{"formula": "low-density non-crystalline InGaZnO4 (mass density 5.53 g/cm³)", "case": "In atom (bonded to 5 O; to 6 O without the defect; 2.59 Å from the defect) at an O vacancy holding one H (charge +1; as H on metal; the missing O was bonded to 2 In, 1 Ga and 1 Zn; nearest metals Ga at 1.8 Å, In at 2.2 Å, In at 2.6 Å, Zn at 3.6 Å and Zn at 3.7 Å)", "xc": "LAK on r²SCAN geometries", "remark": "such values missed their lab check, which had only other elements; a learned potential made the glass; includes a lasting rearrangement of the glass", "quadrupole coupling constant C_Q of ¹¹⁵In [MHz]": -207}